Within LAK on r²SCAN geometries, titanium-doped 4H-SiC (P6_3mc) containing 3.0×10²¹ cm⁻³ of substitutional Ti_C (6.25% of that sublattice) (periodic array of neutral dopants, site beside 4 Si (quasi-cubic), at the undoped r2SCAN lattice, site symmetry m, no spin-orbit coupling) (remark: not checked against measurements; the structure may be peculiar to so small a cell; the conduction band edge is ill-defined) is found to have a shift on doping of the fourth-lowest level into which the conduction band edge splits of 0.021 eV, a spectral weight of the fourth-lowest level into which the conduction band edge splits of 8 %, a shift on doping of the fifth-lowest level into which the conduction band edge splits of 0.638 eV and a spectral weight of the fifth-lowest level into which the conduction band edge splits of 8 %.